Computed values

Cd2SSe (P3m1), +1% uniaxial strain along [11-20] by PBE0@PBE → theoretical band gap 2.31 eV